Computed values

## ScGe2NbO8 in I-4, #82, V_Ge (q = 0) center (site 1 of 2), periodic cell with 24 atoms
DFT-PBE results
net spin magnetisation per cell: 4 μB
largest atomic spin magnetic moment: 0.572 μB

## CrGaS2Br2 in Pmm2, Hg substituting for Ga, 25% Hg
rev-vdW-DF2 results
net spin magnetisation per cell: 11 μB
largest atomic spin magnetic moment: 2.752 μB

## In2GaAl3N6 in Cm, neutral Al interstitial, 36-atom cell
DFT-PBE results
remark: doubtful
net spin magnetisation per cell: 0.000 μB
largest atomic spin magnetic moment: 0.000 μB

## InGa2AlO6 in R3, #146, Cd_Al center, 1 out of 4
PBEsol+D3 results
net spin magnetisation per cell: 1 μB
largest atomic spin magnetic moment: 0.133 μB

## Ta2NbVO10 in Pm, #6, N_O center (site 2 of 10), doped with 5% nitrogen
r2SCAN+rVV10 results
net spin magnetisation per cell: 1 μB
largest atomic spin magnetic moment: 0.545 μB

## MgSe2O5 in Pbcn, #60, In_Se center, 1 out of 8
DFT-PBEsol results
net spin magnetisation per cell: 0.999 μB
largest atomic spin magnetic moment: 0.225 μB

## LiSrTiH6 in F-43m, #216, V_Li (q = 0) center, periodic cell with 36 atoms
revPBE results
net spin magnetisation per cell: 3 μB
largest atomic spin magnetic moment: 0.528 μB

## InGa3S4 in P3m1, Cl substituting for S (site 1 of 4), 2.78% Cl
r2SCAN+D3(BJ) results
remark: doubtful: the moment doesn't fit the electron count, so bands are partly filled on this k-mesh
net spin magnetisation per cell: 0.745 μB
largest atomic spin magnetic moment: 0.018 μB

## AlB3N2P2 in Cm, #8, V_P (q = 0) center (3-fold site), periodic cell with 32 atoms
DFT-r2SCAN results
net spin magnetisation per cell: 1 μB
largest atomic spin magnetic moment: 0.138 μB

## β-BiI, S_I center (site 2 of 2), 1 out of 12
PBE+D3(BJ) results
remark: doubtful
net spin magnetisation per cell: 0.183 μB
largest atomic spin magnetic moment: 0.024 μB

## ordered Ge0.5Si2.5N4 in R-3m, #166, V_N (q = 0) center (next to 4 Si), periodic cell with 28 atoms
PBEsol+D3(BJ) results
remark: doubtful
net spin magnetisation per cell: 0.422 μB
largest atomic spin magnetic moment: 0.075 μB

## NaLiNb2O6 in R3, #146, Mn_Li center, 1 out of 4
DFT-PBEsol results
remark: doubtful: the moment doesn't fit the electron count, so bands are partly filled on this k-mesh
net spin magnetisation per cell: 5.253 μB
largest atomic spin magnetic moment: 4.374 μB

## ordered MgS0.5Se0.5 in R-3m, #166, V_Mg (q = 0) center, periodic cell with 28 atoms
DFT-PBE results
remark: doubtful
net spin magnetisation per cell: 0.145 μB
largest atomic spin magnetic moment: 0.018 μB

## ZrSnS3Se in P3m1, #156, N_Se center, 1 out of 4
DFT (LDA) results
net spin magnetisation per cell: 0.979 μB
largest atomic spin magnetic moment: 0.732 μB

## W3MoS5Se3 in P3m1, Sb substituting for Se (site 1 of 3), 1 in 9
AM05 results
remark: doubtful: the moment doesn't fit the electron count, so bands are partly filled on this k-mesh
net spin magnetisation per cell: 0.744 μB
largest atomic spin magnetic moment: 0.172 μB

## β-Li3PO4, Si_P center, 1 out of 4
DFT-r2SCAN results
net spin magnetisation per cell: 1 μB
largest atomic spin magnetic moment: 0.216 μB

## KNa4CuSb2 in R-3m, #166, Ge_Sb center, 1 out of 8
DFT-PBEsol results
remark: doubtful
net spin magnetisation per cell: 0.259 μB
largest atomic spin magnetic moment: 0.047 μB

## MgCaZnO3 in P3m1, #156, V_Zn (q = 0) center, periodic cell with 24 atoms
PW91 results
net spin magnetisation per cell: 2 μB
largest atomic spin magnetic moment: 0.486 μB

## MoVSTe3 in P3m1, #156, v_Te (q = 0) center (site 2 of 3), periodic cell with 24 atoms
PBE+D3(BJ) results
net spin magnetisation per cell: 0.001 μB
largest atomic spin magnetic moment: 0.001 μB

## SrTaNO2 in C2/m, #12, V_Ta (q = 0) center (site 2 of 3), periodic cell with 40 atoms
DFT-r2SCAN results
remark: doubtful
net spin magnetisation per cell: 5 μB

## VWFe4Al2 in P4/mmm, #123, Zn_Fe center, 1 out of 16
DFT-PBEsol results
net spin magnetisation per cell: 3.058 μB
largest atomic spin magnetic moment: 0.781 μB

## ilmenite-type MgSnO3 in R-3, Cu substituting for Mg, 1 in 8
DFT-r2SCAN results
net spin magnetisation per cell: 1 μB
largest atomic spin magnetic moment: 0.685 μB

## wurtzite AlN in P63mc, #186, N_i (q = 0) center, periodic cell with 36 atoms
PBE+D3(BJ) results
net spin magnetisation per cell: 1 μB
largest atomic spin magnetic moment: 0.654 μB

## rhombohedral Ba2BiTaO6, Ag_Ba center, 1 out of 6
RPBE results
remark: doubtful: the moment doesn't fit the electron count, so bands are partly filled on this k-mesh
net spin magnetisation per cell: 0.550 μB
largest atomic spin magnetic moment: 0.046 μB